| compound | system | theory | remark | result |
|---|---|---|---|---|
| H$_2$S-covered zinc-blende ZnS(110) (one molecule per topmost Zn, degree of dissociation into SH and H equal to 1/3) | band of the rock of SH2 bonded to Zn (the lower in wavenumber of 2 such; 2 modes per cell) at the reacting site after the step S-H* + MoO2Cl2 → S-MoO2Cl* + HCl, simulation cell of 1.2 nm² | DFT-PBEsol | the product may have lower forms | harmonic wavenumber (intensity-weighted mean) 631 cm-1 |
| amorphous InGaZnO_x (In/Ga/Zn molar ratio 4/1/1) | O atom (bonded to 2 In and 1 Ga; 3.36 Å from the defect) at an O vacancy (charge 0; the missing O was bonded to 2 In, 1 Ga and 1 Zn; nearest metals Zn at 1.7 Å, Ga at 2.0 Å, In at 2.4 Å, In at 2.6 Å and Ga at 3.2 Å) | DFT (r2SCAN) | such values missed their lab check; a learned potential made the glass | quadrupole coupling C_Q of ¹⁷O 6.03 MHz; field-gradient asymmetry η 0.12 |